- reaction of adsorbed MoO2I2 with adsorbed Si to give adsorbed MoO2I and adsorbed SiI on Mo(321) pre-covered with 5.4 Si atoms per nm², 1.11 nm² cell: harmonic transition-state theory on RPBE//rev-vdW-DF2 (remark: it may split as it lands; may be too fast, as any rise to the separated fragments isn't counted) base-10 logarithm of the per-site forward rate constant in s⁻¹ at 200 °C and unit coverages 6.1, base-10 logarithm of the per-site forward rate constant in s⁻¹ at 300 °C and unit coverages 7.2, base-10 logarithm of the per-site forward rate constant in s⁻¹ at 400 °C and unit coverages 8.0
- heavily selenium-doped 4H-SiC (P6_3mc) with 1.56% carbon-site substitution (7.6×10²⁰ cm⁻³), periodic array of neutral dopants, site beside 4 Si (hexagonal), at the undoped r2SCAN lattice, site symmetry m: DFT-r2SCAN (remark: not checked against measurements; another form is close in energy, and other methods may prefer it) ⟨d_NN⟩ around Se 2.294 Å, minimum nearest-neighbour distance of Se 2.233 Å, length of the longest bond between selenium and its nearest neighbours 2.467 Å, Se displacement from the substitutional site 0.12 Å, mean nearest-neighbour distance at the substitution site in the pristine host 1.886 Å, direction-averaged linear strain of the lattice at zero stress 0.377 %